{"compound": "InGaAs2", "system": "Cl_i diffusion, ordered zinc-blende, +1 charge state", "method": "HSE06 hybrid DFT", "remark": "not checked against measurements", "migration energy within the (0 0 1) plane [eV]": 1.21}
{"compound": "calcium fluoride", "space_group": "Fm-3m", "system": "Ca vacancy diffusion, ion charge: 2, path: the easiest", "method": "r²SCAN on a learned potential's paths", "migration barrier [eV]": 2.11}
{"compound": "hafnium oxide", "space_group": "Pca2_1", "system": "Mn_i diffusion, polar orthorhombic, +3 charge state, unpaired electrons: 4", "method": "HSE06 hybrid DFT", "remark": "r2SCAN's barrier changed by +0.44 eV from the smaller supercell to the larger, so it may not be converged in the cell's size", "energy barrier for migration along [0 0 1] [eV]": 2.36}
{"compound": "Rh2Ge", "space_group": "Pnma", "system": "Rh_i diffusion, path: the easiest", "method": "r²SCAN on a learned potential's paths", "migration barrier [eV]": 0.73}
{"compound": "tungsten", "system": "diffusion of W-site Mn via W vacancies", "method": "r2SCAN meta-GGA", "3D migration energy barrier Em [eV]": 1.95, "highest TS energy among impurity hops [eV]": 1.02, "diffusivity activation energy EA [eV]": 5.47, "formation energy ΔEf per vacancy [eV]": 3.67, "solute–vacancy binding energy Eb (Eb > 0 for attraction) [eV]": 0.15}
{"compound": "HZO", "space_group": "Pc", "system": "N_i diffusion, ordered ferroelectric, +3 charge state", "method": "r2SCAN meta-GGA", "energy barrier for migration along [1 -1 0] [eV]": 0.94, "upper limit of the migration energy within the (0 0 1) plane [eV]": 1.01, "migration barrier ΔEm in all three dimensions (upper limit) [eV]": 1.07}
{"compound": "platinum", "system": "O_i diffusion", "method": "r2SCAN meta-GGA", "3D migration energy barrier Em [eV]": 1.68}
{"compound": "SiO2", "space_group": "P3221", "system": "Ar migration by the interstitial mechanism, α-quartz, charge 0", "method": "r2SCAN meta-GGA", "energy barrier for migration along [0 0 1] [eV]": 0.15, "migration barrier ΔEm in all three dimensions (upper limit) [eV]": 1.03}
{"compound": "germanium dioxide", "space_group": "P4_2/mnm", "system": "Ag_i diffusion, rutile, +2 charge state, unpaired electrons: 1", "method": "r2SCAN meta-GGA", "energy barrier for migration along [0 0 1] [eV]": 0.31, "migration barrier ΔEm in all three dimensions (upper limit) [eV]": 1.88}
{"compound": "zinc telluride", "system": "Ag_i diffusion, +1 charge state", "method": "RPA+ on r²SCAN's orbitals", "remark": "this method missed its lab check", "energy barrier for migration in three dimensions [eV]": 0.24}
{"compound": "CdTe", "space_group": "F-43m", "system": "Co migration by the interstitial mechanism, zinc-blende, charge +1, unpaired electrons: 2", "method": "r2SCAN meta-GGA", "remark": "The search reached its limit of time before it had tried every likely hop, so a lower path is likelier than usual", "3D migration energy barrier Em [eV]": 0.23}
{"compound": "Cu7Ag", "space_group": "Fm-3m", "system": "Cu vacancy diffusion, path: the easiest", "method": "r²SCAN on a learned potential's paths", "migration barrier [eV]": 0.71}
{"compound": "Eu4OBr6", "space_group": "P6_3mc", "system": "Br vacancy diffusion, ion charge: -1, path: the easiest", "method": "HSE06 on a learned potential's paths", "migration barrier [eV]": 0.46}
{"compound": "hafnium silicate", "space_group": "I4_1/amd", "system": "As_i diffusion, zircon-type, -1 charge state", "method": "r2SCAN meta-GGA", "energy barrier for migration along [0 0 1] [eV]": 0.70, "migration barrier ΔEm in all three dimensions (upper limit) [eV]": 1.30}
{"compound": "TiO2", "system": "Br migration by the interstitial mechanism, rutile, charge +1", "method": "RPA+ on HSE06's orbitals", "remark": "this method missed its lab check", "energy barrier for migration in three dimensions [eV]": 0.92}
{"compound": "In2O3", "space_group": "Ia-3", "system": "Na migration by the interstitial mechanism, bixbyite, charge +1", "method": "HSE06 hybrid DFT", "3D migration energy barrier Em [eV]": 1.14}
{"compound": "Fe13Ge3", "space_group": "Pm-3m", "system": "Fe migration by the vacancy mechanism, path: the easiest", "method": "r²SCAN on a learned potential's paths", "migration barrier [eV]": 0.32}
{"compound": "scandium oxide", "system": "H_i diffusion, bixbyite, +1 charge state", "method": "HSE06 hybrid DFT", "remark": "this method missed its lab check", "energy barrier for migration in three dimensions [eV]": 0.94}
{"compound": "C40 TaSi2", "space_group": "P6422", "system": "Si migration by the vacancy mechanism, path: the easiest", "method": "r²SCAN on a learned potential's paths", "migration barrier [eV]": 0.50}
{"compound": "gallium oxide", "system": "Ca_i diffusion, β-phase, +2 charge state", "method": "RPA+ on HSE06's orbitals", "remark": "this method missed its lab check", "migration energy barrier in the [0 1 0] direction [eV]": 0.65}
{"compound": "GaSb", "system": "Hf migration by the interstitial mechanism, zinc-blende, charge +1, unpaired electrons: 3", "method": "RPA+ on r²SCAN's orbitals", "remark": "If the spin changes on the way, to 1 unpaired electrons, the barrier in r2SCAN could be as low as 1.19 eV", "energy barrier for migration in three dimensions [eV]": 1.62}
{"compound": "gallium phosphide", "system": "Be_i diffusion, +2 charge state", "method": "RPA+ on HSE06's orbitals", "energy barrier for migration in three dimensions [eV]": 0.96}
{"compound": "zinc sulfide", "system": "Ta_i diffusion, zinc-blende, +2 charge state, unpaired electrons: 3", "method": "RPA+ on HSE06's orbitals", "remark": "If the spin changes on the way, to 1 unpaired electrons, the barrier in r2SCAN could be as low as 1.21 eV; If the spin changes on the way, to 1 unpaired electrons, the barrier in HSE06 could be as low as 1.48 eV; this method missed its lab check", "energy barrier for migration in three dimensions [eV]": 1.68}
{"compound": "YOF", "system": "Na migration by the interstitial mechanism, rhombohedral, charge +1", "method": "RPA+ on r²SCAN's orbitals", "remark": "this method missed its lab check", "migration energy within the (0 0 1) plane [eV]": 3.41}